Computed values

[r²SCAN] LaRh2Al2 (#129): density of electronic states at ε_F = 0.46 per eV per atom
[r2SCAN+rVV10] Cr2Te2BrCl (#25): density of electronic states at ε_F = 0.19 per eV per atom
[r²SCAN] Sc2Zn16Sn (R3m): density of electronic states at ε_F = 0.24 per eV per atom
[r²SCAN] La2Ag3ZnGa4 (#115): density of electronic states at ε_F = 0.46 per eV per atom
[r²SCAN] Au2AgGe (#123): density of electronic states at ε_F = 0.29 per eV per atom
[r²SCAN] La3Ir4Sn4 (I-43m): density of electronic states at ε_F = 0.16 per eV per atom
[r²SCAN] Zr2CoP (#38): density of electronic states at ε_F = 0.61 per eV per atom
[r²SCAN] AcAmB12 (#123): density of electronic states at ε_F = 0.090 per eV per atom
[r2SCAN+rVV10] La4InSbN (#63): density of electronic states at ε_F = 0.68 per eV per atom
[r²SCAN] SrPd2AuGe (#129): density of electronic states at ε_F = 0.38 per eV per atom
[r²SCAN] FePd4ZnGa2 (#123): density of electronic states at ε_F = 0.41 per eV per atom
[r²SCAN] Y2GaAl2 (#12): density of electronic states at ε_F = 0.51 per eV per atom
[r²SCAN] Sc4Rh7P6 (#229): density of electronic states at ε_F = 0.40 per eV per atom
[r²SCAN] Hf3AlO (Cmcm): density of electronic states at ε_F = 0.47 per eV per atom
[r²SCAN] Hf3Co7Ni2 (#166): density of electronic states at ε_F = 0.55 per eV per atom
[r²SCAN] CrNi5Sb (#123): density of electronic states at ε_F = 0.54 per eV per atom
[r²SCAN] Fe3Ni2Rh3 (#71): density of electronic states at ε_F = 0.40 per eV per atom
[r²SCAN] Ti6IrSb (Pm-3): density of electronic states at ε_F = 1.14 per eV per atom
[r²SCAN] Pt3Cu2 (R-3m): density of electronic states at ε_F = 0.79 per eV per atom
[r²SCAN] VPd6Sb (#123): density of electronic states at ε_F = 0.57 per eV per atom
[r2SCAN+rVV10] CaLaN (#156): density of electronic states at ε_F = 0.65 per eV per atom
[r²SCAN] YNiSiC (#129): density of electronic states at ε_F = 0.36 per eV per atom
[r²SCAN] Cr3Pd12Au (#123): density of electronic states at ε_F = 1.36 per eV per atom
[r²SCAN] ScRhIn4Ga (#123): density of electronic states at ε_F = 0.33 per eV per atom